Computed values

[LDA] parallel-stacked bilayer MgBr2 (AbC AbC), stacking sequence read from the bottom up, capital letters denote anions (remark: not checked against measurements): valence band edge referenced to the upper vacuum level = -7.422 eV, conduction band minimum relative to the top vacuum level = -2.834 eV